Computed values

crystal  space group  case  theory  remark  result
BaCaBi  I4/mmm  -  PBE  -  elastic stiffness coefficient c44 17.01 GPa; isotropic Poisson ratio (VRH) 0.210; longitudinal sound speed in the polycrystalline material 2.891 km/s; transverse wave speed cT in a polycrystalline solid 1.752 km/s; Debye temperature from elastic wave velocities 169.5 K
TiPtNi2Si4  Pm  -  PBE  -  unit cell dimension a 5.427 Å; cell length b 3.733 Å; unit cell dimension c 5.738 Å; mass per unit volume 7.011 g/cm³; average nearest-neighbor distance ⟨dNN⟩ 2.361 Å; conventional unit cell angle β 105.6 degrees
CuZn5Te6  P3m1  -  PBE  -  density of states N(E) averaged over approximately EF ± 0.4 eV 0.234 states/eV per atom
ordered AlP0.75As0.25  Amm2  -  optB88-vdW  -  direction-averaged hole mass mh (harmonic mean) 0.306 m0
CsBiF4  R-3m  +0.75% shear strain between [0001] and [1-100]  HSE06@PBE  -  computed Eg 6.08 eV
SnSiGe2  P-4m2  -3% uniaxial strain along [100]  rSCAN  -  total energy per atom referenced to zero strain 8.976 meV per atom; stress along the uniaxial loading direction (positive for tension) -3.940 GPa
Co3PtPd8Ni4  R3m  under an applied pressure of 16 GPa  PBE  -  net magnetization 0.67 Bohr magnetons per atom
Si5C3  Pm  +2% axial strain along [100] at fixed cross-section  GFN1-xTB (tight binding)  -  density of states N(E) averaged over approximately EF ± 0.2 eV 0.124 states/eV per atom; total energy per atom referenced to zero strain 4.645 meV per atom; stress along the uniaxial loading direction (positive for tension) 5.291 GPa
MgCdHg2S4  Pmm2  -  PBE  -  V/N 25.7 A^3/atom
alpha-LiAlO2  R-3m  +2.4% biaxial strain in the (0001) plane, other dimensions held  PBEsol  without LO-TO splitting  highest optical phonon frequency at Γ 684 cm-1
Ge3Si5  Amm2  +3% biaxial strain in the (001) plane  CHGNet 0.3.0 (machine-learned potential)  -  frequency of the lowest Γ-point optical mode (negative values denote imaginary frequencies) 52.07 cm-1
VNbO4  Cmmm  +3% biaxial strain parallel to (010)  PBEsol  -  density of states N(E) averaged over approximately EF ± 0.2 eV 0.607 states/eV per atom; near-EF spin polarization 86.49 %; largest single-site spin moment (m_max) 1.286 μ_B; total energy per atom referenced to zero strain 30.67 meV per atom; average in-plane stress (σxx + σyy)/2 (tensile > 0) 14.55 GPa